Simulation summary

We ran r2SCAN+rVV10 on the ligand transfer F* + SOCl2 → Cl* + SOFCl, which hands Cl to a top La atom (originally bonded to 9 F) on LaF3(0001) (1.33 nm² cell) and found that its Cl-La distance at the transition state (a bond that the reaction forms) is 2.77 Å, its S-F distance at the transition state (a bond that the reaction forms) is 1.87 Å, its S-Cl distance at the transition state (a bond that the reaction breaks) is 3.08 Å, its F-La distance at the transition state (a bond that the reaction breaks, shorter of two) is 2.56 Å, its F-La distance at the transition state (a bond that the reaction breaks, longer of two) is 2.89 Å and its lower bound on the transition state's imaginary frequency is 220 cm-1.